| Formula | Space group | Method | Remark | Mixing energy relative to NiS<sub>6</sub>F<sub>2</sub> and NiSe<sub>6</sub>F<sub>2</sub> in the P-1 structure [meV per atom] |
|---|---|---|---|---|
| NiSe<sub>4</sub>S<sub>2</sub>F<sub>2</sub> | Cm, No. 8 | N12-SX | doubtful: it includes the strain energy of another functional's geometry | 21.81 |